Formula & Symmetry & Method & Mean spins with what they induce (Fe) [μB] \\
\hline
FeTa2O6 & P42/mnm & r2SCAN+U & 4 \\